First-principles data

crystal; symmetry; system; theory; remark; result; experiment
ordered PbHf0.5Ti0.5O3; P4/mmm, no. 123; -; GW (G0W0@HSE06); -; "lowest photon energy hν with α ≥ 10 μm⁻¹ 4.708 eV; reflectance at 589 nm 17.45 %; refractive index at a wavelength of 589 nm 2.435; imaginary part of the refractive index at 589 nm 0.000; refractive index at a wavelength of 193 nm 2.838; imaginary part of the refractive index at 193 nm 1.235"; -
ordered ZnS0.625Se0.25Te0.125; P3m1, no. 156; biaxially strained by +1.5% in the (0001) plane, cell otherwise fixed; PBEsol; -; "lowest photon energy hν with α ≥ 10 μm⁻¹ 2.887 eV; reflectance at 589 nm 24.39 %; refractive index at a wavelength of 589 nm 2.942; imaginary part of the refractive index at 589 nm 0.159; refractive index at a wavelength of 193 nm 1.959; imaginary part of the refractive index at 193 nm 2.129"; -
β-gallium selenide; P63/mmc, no. 194; +1% [0001] uniaxial strain; LDA; -; "lowest photon energy hν with α ≥ 10 μm⁻¹ 2.662 eV; reflectance at 589 nm 28.95 %; refractive index at a wavelength of 589 nm 3.324; imaginary part of the refractive index at 589 nm 0.127; refractive index at a wavelength of 193 nm 2.133; imaginary part of the refractive index at 193 nm 2.302"; unstrained GaSe (phase not stated): refractive index = 3 (at 514 nm, coarsely rounded value)
8H-silicon carbide; P63mc, no. 186; +1.8% [11-20]/[1-100] shear strain; TM; -; "lowest photon energy hν with α ≥ 10 μm⁻¹ 4.501 eV; reflectance at 589 nm 22.55 %; refractive index at a wavelength of 589 nm 2.808; imaginary part of the refractive index at 589 nm 0.000; refractive index at a wavelength of 193 nm 3.777; imaginary part of the refractive index at 193 nm 1.886"; unstrained SiC (wurtzite, P63mc): refractive index = 2.648 (at 589.5 nm)
scheelite lutetium orthovanadate; -; +3% [110] uniaxial strain; HSE06; -; "lowest photon energy hν with α ≥ 10 μm⁻¹ 4.527 eV; reflectance at 589 nm 15.23 %; refractive index at a wavelength of 589 nm 2.280; imaginary part of the refractive index at 589 nm 0.000; refractive index at a wavelength of 193 nm 2.264; imaginary part of the refractive index at 193 nm 1.050"; -
Ca4Al2Ge2AsP; Pm; -; r2SCANh; -; "lowest photon energy hν with α ≥ 10 μm⁻¹ 2.126 eV; reflectance at 589 nm 36.74 %; refractive index at a wavelength of 589 nm 4.027; refractive index at a wavelength of 193 nm 1.296; imaginary part of the refractive index at 193 nm 2.169"; -
SnPbMg2Se2Te2; P3m1; -; PBEsol; -; "lowest photon energy hν with α ≥ 10 μm⁻¹ 1.968 eV; reflectance at 589 nm 38.65 %; refractive index at a wavelength of 589 nm 4.156; imaginary part of the refractive index at 589 nm 0.716; refractive index at a wavelength of 193 nm 1.376; imaginary part of the refractive index at 193 nm 1.992"; -
silicon disulfide (SiS2); P-3m1, no. 164; in the SiSe2 lattice; mBEEF; -; "lowest photon energy hν with α ≥ 10 μm⁻¹ 3.886 eV; reflectance at 589 nm 20.57 %; refractive index at a wavelength of 589 nm 2.660; imaginary part of the refractive index at 589 nm 0.000; refractive index at a wavelength of 193 nm 3.015; imaginary part of the refractive index at 193 nm 2.155"; -
Pb3In2O6; I4/mmm; -; r2SCAN; -; "lowest photon energy hν with α ≥ 10 μm⁻¹ 2.635 eV; reflectance at 589 nm 23.12 %; refractive index at a wavelength of 589 nm 2.844; imaginary part of the refractive index at 589 nm 0.146; refractive index at a wavelength of 193 nm 2.279; imaginary part of the refractive index at 193 nm 1.662"; -
Ge2O3H2; R-3, no. 148; -; GW (G0W0@PBEsol); -; "lowest photon energy hν with α ≥ 10 μm⁻¹ 7.700 eV; reflectance at 589 nm 5.556 %; refractive index at a wavelength of 589 nm 1.617; imaginary part of the refractive index at 589 nm 0.000; refractive index at a wavelength of 193 nm 1.820; imaginary part of the refractive index at 193 nm 0.000"; -
CoAgS2; P63/mmc, no. 194; -; PBEsol; -; "lowest photon energy hν with α ≥ 10 μm⁻¹ 0.961 eV; reflectance at 589 nm 44.37 %; refractive index at a wavelength of 589 nm 3.958; imaginary part of the refractive index at 589 nm 1.969; refractive index at a wavelength of 193 nm 1.697; imaginary part of the refractive index at 193 nm 1.367"; -
calcium hexafluorosilicate (CaSiF6); R-3, no. 148; -1% [0001] uniaxial strain; r2SCAN; doubtful: it relaxed to a cell whose proportions differ from the given one's by over 8%; "lowest photon energy hν with α ≥ 10 μm⁻¹ 9.928 eV; reflectance at 589 nm 2.444 %; refractive index at a wavelength of 589 nm 1.371; imaginary part of the refractive index at 589 nm 0.000; refractive index at a wavelength of 193 nm 1.430; imaginary part of the refractive index at 193 nm 0.000"; -
MgAl2SnO6; P-3m1; at 1.5 GPa; r2SCANh; -; "lowest photon energy hν with α ≥ 10 μm⁻¹ 6.298 eV; reflectance at 589 nm 7.715 %; refractive index at a wavelength of 589 nm 1.768; imaginary part of the refractive index at 589 nm 0.042; refractive index at a wavelength of 193 nm 1.966; imaginary part of the refractive index at 193 nm 0.172"; -
HgZn5Se3Te3; P3m1, no. 156; under an applied pressure of 0.5 GPa; PBEsol; -; "lowest photon energy hν with α ≥ 10 μm⁻¹ 2.462 eV; reflectance at 589 nm 28.94 %; refractive index at a wavelength of 589 nm 3.303; imaginary part of the refractive index at 589 nm 0.281; refractive index at a wavelength of 193 nm 1.629; imaginary part of the refractive index at 193 nm 2.427"; -
Mg2PbCl6; P-31m, no. 162; +1.12% [1-100]/[11-20] shear strain; PBEsol; -; "lowest photon energy hν with α ≥ 10 μm⁻¹ 4.199 eV; reflectance at 589 nm 12.25 %; refractive index at a wavelength of 589 nm 2.077; imaginary part of the refractive index at 589 nm 0.000; refractive index at a wavelength of 193 nm 1.302; imaginary part of the refractive index at 193 nm 0.768"; -
TaLaMg2O6; R-3, no. 148; -; DD-r2SCANH; -; "lowest photon energy hν with α ≥ 10 μm⁻¹ 6.926 eV; reflectance at 589 nm 9.492 %; refractive index at a wavelength of 589 nm 1.891; imaginary part of the refractive index at 589 nm 0.000; refractive index at a wavelength of 193 nm 2.409; imaginary part of the refractive index at 193 nm 0.000"; -
stannite Cu2ZnSiS4; I-42m; -; PBEsol; -; "lowest photon energy hν with α ≥ 10 μm⁻¹ 2.553 eV; reflectance at 589 nm 27.86 %; refractive index at a wavelength of 589 nm 3.224; imaginary part of the refractive index at 589 nm 0.185; refractive index at a wavelength of 193 nm 2.513; imaginary part of the refractive index at 193 nm 1.800"; -
ScKFr2Cl6; Fm-3m, no. 225; -; HSE06; -; "lowest photon energy hν with α ≥ 10 μm⁻¹ 5.983 eV; reflectance at 589 nm 6.360 %; refractive index at a wavelength of 589 nm 1.675; imaginary part of the refractive index at 589 nm 0.000; refractive index at a wavelength of 193 nm 2.059; imaginary part of the refractive index at 193 nm 0.834"; -
2H-tungsten diselenide; -; +3.38% [1-100]/[11-20] shear strain; LDA; -; "lowest photon energy hν with α ≥ 10 μm⁻¹ 1.913 eV; reflectance at 589 nm 42.26 %; refractive index at a wavelength of 589 nm 4.590; imaginary part of the refractive index at 589 nm 0.740; refractive index at a wavelength of 193 nm 1.815; imaginary part of the refractive index at 193 nm 2.380"; unstrained WSe2 (P63/mmc): refractive index = 4.5 (at 589 nm, only one index listed)
GeHfO3; Pm-3m; -; HSE06; -; "lowest photon energy hν with α ≥ 10 μm⁻¹ 3.627 eV; reflectance at 589 nm 19.43 %; refractive index at a wavelength of 589 nm 2.577; imaginary part of the refractive index at 589 nm 0.000; refractive index at a wavelength of 193 nm 2.236; imaginary part of the refractive index at 193 nm 1.860"; -
Zr2N2Te; Immm, no. 71; -; AM05; -; "lowest photon energy hν with α ≥ 10 μm⁻¹ 2.169 eV; reflectance at 589 nm 38.70 %; refractive index at a wavelength of 589 nm 4.267; imaginary part of the refractive index at 589 nm 0.317; refractive index at a wavelength of 193 nm 2.209; imaginary part of the refractive index at 193 nm 1.624"; -
indium selenide chloride (InSeCl); Pmmn, no. 59; -; MS1; -; "lowest photon energy hν with α ≥ 10 μm⁻¹ 2.876 eV; reflectance at 589 nm 21.22 %; refractive index at a wavelength of 589 nm 2.706; imaginary part of the refractive index at 589 nm 0.065; refractive index at a wavelength of 193 nm 2.152; imaginary part of the refractive index at 193 nm 1.629"; -
tantalum pentoxide (Ta2O5); C2/m, no. 12; +4.5% [001]/[010] shear strain; r2SCAN; doubtful: it relaxed to a cell whose proportions differ from the given one's by over 8%; "lowest photon energy hν with α ≥ 10 μm⁻¹ 4.239 eV; reflectance at 589 nm 11.30 %; refractive index at a wavelength of 589 nm 2.013; imaginary part of the refractive index at 589 nm 0.000; refractive index at a wavelength of 193 nm 2.279; imaginary part of the refractive index at 193 nm 1.108"; unstrained Ta2O5 (phase not stated): refractive index = 2.24 (single crystal, at 514.5 nm)
orthorhombic Cu2BaSe2; -; (001) in-plane biaxial strain of +3%; r2SCAN; -; "lowest photon energy hν with α ≥ 10 μm⁻¹ 2.118 eV; reflectance at 589 nm 30.05 %; refractive index at a wavelength of 589 nm 3.357; imaginary part of the refractive index at 589 nm 0.462; refractive index at a wavelength of 193 nm 2.215; imaginary part of the refractive index at 193 nm 1.980"; -